Task: estimate the r2SCAN+rVV10 shifted to the HSE06 gap result for C13H15BrO3 (P2_1, No. 4).
Answer: direct absorption edge (α = 1 μm⁻¹) 4.43 eV, calculated energy difference ΔE (absorption onset minus band gap) 0.07 eV, direct absorption edge (α = 10 μm⁻¹) 4.46 eV, optical absorption coefficient for vertical transitions at a wavelength of 589 nm 0.00 per μm and ideal PCE at 0.5 μm absorber thickness (direct transitions only) 0.0 %

Task: estimate the HSE06 result for NaCoF4 (P2_1/c, No. 14).
Answer: calculated E_gap 4.4 eV

Q: What does r2SCAN+rVV10 give for ReBrCl3 (C2/m, No. 12)?
A: The energy above the hull (EAH) is 4 meV/atom, the cohesion energy is 3.45 eV atom⁻¹, the D_calc is 5.22 g/cc and the SOC-corrected formation energy is -0.753 eV atom⁻¹.

Task: estimate the r2SCAN result for TiPt2Cu (Pmmn, No. 59).
Answer: average Bader volume of Ti 8.9 Å3, average Bader volume of Pt 18.6 Å3 and average Bader volume of Cu 11.1 Å3